CH3NC(CH2)N adspecies on the Al termination of NiAl(100) / RPBE//rev-vdW-DF2 (remark: the same calculation in rev-vdW-DF2 missed its lab check) / energy of formation from CH4(g), NH3(g) and H2(g) 2.57 eV